{"compound": "amorphous InGaZnO4 (cooled at 270 K/ps)", "system": "O atom (neighbours Ga at 1.98 Å (which has 6 O), Ga at 1.99 Å (4 O), In at 2.26 Å (5 O), In at 2.47 Å (5 O); 2.49 Å from the defect) at an O vacancy holding one H (charge -1; as H on metal; the missing O was bonded to 1 In, 1 Ga and 2 Zn; nearest metals Ga at 1.9 Å, In at 2.2 Å, Zn at 2.2 Å, Zn at 2.7 Å and Zn at 3.6 Å)", "method": "HSE06 on r2SCAN geometries", "remark": "such values missed their lab check; a learned potential made the glass; it may ionize in a larger cell; metals trap two of the electrons, and in HSE06 such forms are almost never as stable as charge +1", "¹⁷O QCC (C_Q) [MHz]": 3.47, "electric-field-gradient (EFG) asymmetry η": 0.65}